Calculations on μ-Co6Ta7 ((0001) plane strained biaxially by -0.5%) with GGA-PBEsol yield a density of electronic states g(E) within roughly 0.4 eV on either side of the Fermi level of 1.038 states/eV per atom, an energy relative to the unstrained structure of 1.065 meV per atom and an average in-plane stress (tensile positive) of -2.309 GPa.

With vdW-DF2, we obtain for CuAgBr6 (P312) a calculated electronic band gap of 0.00 eV.

With SOGGA11, we obtain for HfZrSr2O6 (C2/m) a V/N of 14.2 A^3/atom.

With PET-OMat-S (machine-learned potential), we obtain for Al2Ni3PdSc2 (P3m1) a polycrystalline shear modulus in the Voigt-Reuss-Hill approximation of 46.91 GPa, a polycrystalline Young's modulus (Hill) of 124.2 GPa, a single-crystal elastic constant C11 of 193.0 GPa, a single-crystal elastic constant C12 of 96.93 GPa, a single-crystal elastic constant C13 of 78.78 GPa and a single-crystal elastic constant C33 of 169.7 GPa.